PBE0-D3(BJ)//ωB97X-D3(BJ) gives the gas-phase reaction HCl + SiH(NH2)3 → H2 + SiCl(NH2)3 (second reactant: a molecular model of a hydride on nitride; surface modeled: silicon nitride) (remark: not checked against measurements) a ΔHr(T = 298 K) of -103.3 kJ/mol.